ScMn₂Al₅(1 0 0) surface [I4/mmm, No. 139], 5.9 Å thick film
functional: r2SCAN meta-GGA
WF: 4.27 eV

Ag₅Al [Pmmn, No. 59], Va_Ag⁰ (site 2 of 3), 24-atom supercell
functional: r2SCAN meta-GGA
average DOS within approximately ±0.4 eV of the Fermi level: 0.287 states/eV per atom